DFT results

[DFT-PBEsol] Ta2O5 (space group I4/mmm): relative energy E_rel (reference: Pbam structure) = 55.46 meV atom⁻¹
[SevenNet-l3i5 (machine-learned potential)] spinel Zn2SiO4: relative energy E_rel (reference: Pbam structure) = -52.94 meV atom⁻¹